DFT results

tantalum nitride (P-6m2), additional atom of palladium, having taken the site of one N, which it pushed off; r²SCAN; partial charge on palladium from Bader analysis -0.80 e; μ(Pd) 0 Bohr magnetons; V_rel 25.4 Å3; closest Pd-N contact 2.02 Å; closest Pd-Ta contact 2.39 Å
iridium monosilicide (Pnma), additional atom of palladium, having taken the site of one Ir, which it pushed off; r²SCAN; partial charge on palladium from Bader analysis -0.30 e; μ(Pd) 0 Bohr magnetons; V_rel 20.3 Å3; closest Pd-Si contact 2.44 Å; closest Pd-Ir contact 2.78 Å
platinum dialuminide (Fm-3m), palladium on the platinum site; r²SCAN; partial charge on palladium from Bader analysis -3.37 e; μ(Pd) 0 Bohr magnetons; V_rel 0.0 Å3; closest Pd-Al contact 2.56 Å
titanium monosilicide (Pnma), palladium diffusion by exchange with a vacancy, on Ti's site, paired with a vacancy of Ti, axes b < c < a; r²SCAN; Bader charge on Pd at the saddle point -0.54 e; Pd magnetic moment at the saddle point 0 Bohr magnetons; relaxation volume ΔV_rel at the transition state 4.3 Å3; minimum Pd-Si distance at the transition state 2.49 Å; minimum Pd-Ti distance at the transition state 3.16 Å
niobium trialuminide (I4/mmm), palladium on the aluminum site, the lowest of the inequivalent sites; r²SCAN; partial charge on palladium from Bader analysis -2.14 e; μ(Pd) 0 Bohr magnetons; V_rel 1.5 Å3; closest Pd-Al contact 2.64 Å; closest Pd-Nb contact 2.96 Å
AlTiN2 (I41/amd), palladium on the nitrogen site, an ordered alloy; r²SCAN; partial charge on palladium from Bader analysis -1.48 e; μ(Pd) 0 Bohr magnetons; V_rel 16.2 Å3; closest Pd-Al contact 2.19 Å; closest Pd-Ti contact 2.32 Å; closest Pd-N contact 2.55 Å
vanadium nitride (P-6m2), palladium on the nitrogen site; r²SCAN; partial charge on palladium from Bader analysis -0.62 e; μ(Pd) 0 Bohr magnetons; V_rel 15.0 Å3; closest Pd-V contact 2.21 Å; closest Pd-N contact 2.42 Å
Al3Ru2 (I4/mmm), palladium diffusion by exchange with a vacancy, starting from Pd on Al's site and a vacancy of Al, whose lowest pair has Pd moved to Ru's site; r²SCAN; QTAIM charge of Pd in the ground-state configuration -1.56 e; m_Pd, lowest-energy state 0.01 Bohr magnetons; ΔV_rel (ground state) -6.2 Å3; closest Pd-Al contact in the lowest-energy structure 2.58 Å; closest Pd-Ru contact in the lowest-energy structure 2.77 Å